Simulation summary

According to HSE06 hybrid DFT, TeCl [C2/m] has a calculated E_g^dir of 1.64 eV.